Simulation summary

With r²SCAN, we obtain for Ca2BeTiO5 (Imma) a formation energy of -3.24 eV/atom.
Calculations on Ga₂Sb₂Te₅ (P3̄m1) with r2SCAN+rVV10 yield a net magnetic moment of 0.00 μB/atom.